CaPd2Ge2 (space group I4/mmm), As on the Ge site, 1-in-10 replacement by LDA (remark: doubtful: it includes the strain energy of another functional's geometry) -> substitution energy -0.08 eV
TlSe-type thallium indium ditelluride, Mg on the Tl site, 1-in-8 replacement by MACE-MPA-0 (machine-learned potential) -> substitution energy -0.02 eV
ScGaAlN3 (space group I4mm), Sn substituting for Al, under -2% of biaxial strain in the (001) plane, 1 in 5 by PBE (remark: doubtful: it includes the strain energy of another functional's geometry) -> substitution energy 4.18 eV
manganese dioxide (space group P4_2nm), H on the O site, 1-in-24 replacement by PBE -> substitution energy 2.61 eV
Al3As2Sb (space group I-4m2), Sn on the Sb site, 1-in-5 replacement by PET-OMat-S (machine-learned potential) -> substitution energy 1.12 eV
rock-salt zirconium carbide (space group Fm-3m), Ta on the Zr site, 1-in-16 replacement by PBE -> substitution energy 0.23 eV
Ti6Ir7Al16 (space group Fm-3m), Nb on the Ti site, 1-in-6 replacement by PBE -> substitution energy 0.02 eV
D022 TiAl3 (space group I4/mmm), Nb substituting for Ti, 1 in 9 by r²SCAN -> substitution energy -0.18 eV
PbSi5Ge6 (space group P3m1), As substituting for Ge (site 2 of 6), 1 in 18 by PBE -> substitution energy 0.49 eV
zircon-type thorium germanate, La on the Th site, 1-in-6 replacement by r²SCAN -> substitution energy 4.03 eV
TlIn (space group R-3m), Ag on the Tl site, 1-in-16 replacement by LAK (remark: doubtful: it includes the strain energy of another functional's geometry) -> substitution energy 0.08 eV
Ru (space group Fm-3m), Au substituting for Ru, 1 in 27 by PBEsol (remark: doubtful: it includes the strain energy of another functional's geometry) -> substitution energy 0.57 eV
InAlSb2 (space group R3m), Hg on the In site, 1-in-7 replacement by PET-OMat-S (machine-learned potential) -> substitution energy 0.66 eV
WMoN2 (space group P6_3/mmc), Sb on the W site, 1-in-8 replacement by WC (remark: doubtful: it includes the strain energy of another functional's geometry) -> substitution energy 5.82 eV
GaAl4P4As (space group Cm), Si on the P site (site 2 of 4), 1-in-12 replacement by LDA (remark: doubtful: it includes the strain energy of another functional's geometry) -> substitution energy 2.62 eV
Cd3Hg3STe5 (space group Cm), Au on the Hg site (site 1 of 3), 1-in-9 replacement by r²SCAN (remark: doubtful: it includes the strain energy of another functional's geometry) -> substitution energy 0.89 eV